{"compound": "B4 ZnO", "system": "S-S pair (S_O–S_O), charge +1, spin 1/2, about Cs symmetry, nucleus: Zn with 3 O at 1.94 to 1.95 Å and 1 S at 2.29 Å, 2.29 Å from the atom with the most spin, mean of 2 alike", "method": "DD-PBE0 on HSE06 geometries", "remark": "this charge is never the stable one; the isotropic part lacks core polarization", "isotropic hyperfine coupling constant of ⁶⁷Zn [MHz]": -5.81, "⁶⁷Zn anisotropic hyperfine constant b (A∥ = a + 2b) [MHz]": -0.53}
{"compound": "ZnGaInO4", "space_group": "P2/m, monoclinic", "system": "Re at the Ga position (Re_Ga), Ga and Zn ordered in rows, charge +1, spin 3/2, about C1 symmetry, nucleus: Zn with 4 O at 1.95 to 1.98 Å, 3.52 Å from the atom with the most spin", "method": "DD-PBE0 on HSE06 geometries", "remark": "the isotropic part lacks core polarization", "isotropic hyperfine coupling constant of ⁶⁷Zn [MHz]": 9.05, "⁶⁷Zn anisotropic hyperfine constant b (A∥ = a + 2b) [MHz]": 0.51}